Computed values

- Al4GeSb2Te [#121]: HSE E_f -0.28 eV atom⁻¹
- TlK2PBr6 [#148]: GGA-PBEsol lowest optical phonon frequency at Γ (imaginary shown as negative) 38.52 cm⁻¹
- Ni3Mg2Si Laves phase: DFT-LDA theoretical Eg 0.00 eV
- IrLaH6 [#166], +1.2% biaxial strain in the (11-20) plane: HISS theoretical minimum direct energy gap 4.632 eV
- SrV2PdO8 [P-3]: PET-MAD-S 1.6 (machine-learned potential) elastic modulus C44 45.98 GPa, Poisson's ratio (Hill) 0.205, polycrystalline longitudinal sound velocity 4.324 km/s, transverse elastic wave velocity in the polycrystal 2.635 km/s, Debye temperature derived from elastic moduli 364.1 K
- Mn2NbHf [#123]: r2SCAN+rVV10 density of states within about 0.2 eV of the Fermi energy 0.593 states/eV per atom, mean Fermi speed 4.589 10⁵ m/s, spin polarization around the Fermi energy -51.90 %, largest local spin magnetic moment μ_spin 0.578 μ_B
- Hf8CN [#225]: SevenNet-l3i5 (machine-learned potential) polycrystalline longitudinal sound velocity 3.511 km/s, transverse elastic wave velocity in the polycrystal 1.639 km/s, Debye temperature derived from elastic moduli 207.3 K
- Cu5Mo [#65]: HSEsol V/N 12.1 Å^3/atom
- NaCl2 [I4/mmm]: GGA-PBEsol V/N 26.3 Å^3/atom
- Lu4TeS5 [#6]: HSE E_f -2.08 eV atom⁻¹
- Au4Ca4AsP3 [#44]: PET-OMat-S (machine-learned potential) V/N 21.6 Å^3/atom
- GaIn3N2As2 [#35]: GGA-PBEsol (remark: without LO-TO splitting) highest-frequency Γ mode without LO–TO splitting 459 cm⁻¹
- TiTaSb [#129]: r2SCAN+D3(BJ)-ATM density of states within about 0.2 eV of the Fermi energy 0.647 states/eV per atom
- SnCaNaK [#216]: PET-OMat-S (machine-learned potential) E_f -0.26 eV atom⁻¹
- Ag2SrO2 [#164]: GGA-PBEsol V/N 15.4 Å^3/atom
- OsPt5 [Cmmm]: PET-OMat-S (machine-learned potential) Voigt–Reuss–Hill shear modulus 85.67 GPa, polycrystalline Young's modulus (Hill) 230.8 GPa, Poisson's ratio (Hill) 0.347, polycrystalline longitudinal sound velocity 4.175 km/s, transverse elastic wave velocity in the polycrystal 2.021 km/s, Debye temperature derived from elastic moduli 271.9 K